Computed values

With PBEsol, we obtain for rhombohedral Cr₄Te₅Se₃ (R3) a total magnetic moment per atom of 0.75 Bohr magnetons per atom. Calculations on hexagonal MnSe₂ (P6₃/mmc) (in the unit cell of VSe₂) with optB88-vdW yield a total magnetic moment per atom of 0.68 Bohr magnetons per atom. Experimentally, MnSe2 (P-3m1) has a saturation moment per atom of 1.3 μB (monolayer, film, approximate, MBE-grown on GaSe-seeded GaAs).